DFT results

formula; space group; case; functional; remark; result; lab value
trigonal NaCu6As3; P-31m; -; r2SCAN; -; net magnetic moment μ 0.00 μ_B/atom; -
K2GeO3; Cmc21; -; DD-r2SCANH with spin-orbit coupling; -; theoretical bandgap 7.25 eV; -
monoclinic IrSBr5; Cc; -; HSE06; -; theoretical bandgap 2.82 eV; -
Ti2WAl; Cmcm; -; r2SCAN; -; cell volume per atom 16.0 Å^3/atom; -
cubic TeBr4 (tellurium tetrabromide); I-43m; -; HSE06; -; theoretical Eg^dir 3.33 eV; -
Li2VF5; C2/c; -; r2SCAN+U; -; "mass per unit volume 3.18 g/cm3; energy relative to the most stable decomposition products -2 meV per atom"; -
FePO4; C2/c; -; r2SCAN+U; -; formation energy from the elements -2.19 eV per atom; FePO4 (phase not stated): formation enthalpy -1297.5 kJ/mol (298 K)
orthorhombic PaU2B3N3; Cmcm; -; r2SCAN; -; "mass per unit volume 12.03 g/cm3; energy relative to the most stable decomposition products 23 meV per atom; cohesive energy (E_coh) 6.84 eV per atom; density of states at the Fermi energy 0.47 per eV per atom"; -
rhombohedral CuCrCl3; R-3c; -; PBE; -; formation energy from the elements -0.71 eV per atom; -
rhombohedral Zn2P2Se6 (zinc phosphorus triselenide); R-3; gap: HSE06, wavelength: 589, thickness: 500; r2SCAN+rVV10 with independent particles and HSE06's gap, where absorption reaches 1 per μm; by direct transitions alone, 0.51 eV above the indirect gap; absorption onset (α = 1 μm⁻¹) 2.73 eV; -
Na2Mn3S4; I-42m; transition: Curie; r2SCAN fit to orders, mean field; -; mean-field Curie temperature from energy mapping 1415 K; -
C15 cerium dialuminide; -; -; PBE; -; formation energy from the elements -0.46 eV per atom; formation enthalpy -39 kcal/mol (298 K)
monoclinic CsMn3O6; C2/m; -; r2SCAN+U+rVV10; -; "maximum local magnetic moment 3.31 Bohr magnetons; saturation magnetic polarisation Js 0.00 T; E(lowest non-FM order) − E(FM) -17 meV per magnetic atom"; -
hexagonal HfMnSb; P63/mmc; -; r2SCAN; -; cell volume per atom 19.0 Å^3/atom; -
cubic Ac2PdGe; Fm-3m; -; r2SCAN; -; cell volume per atom 28.7 Å^3/atom; -
Mn2TiTcO6; R3; -; r2SCAN; -; "mass per unit volume 5.36 g/cm3; energy relative to the most stable decomposition products 10 meV per atom; cohesive energy (E_coh) 5.75 eV per atom"; -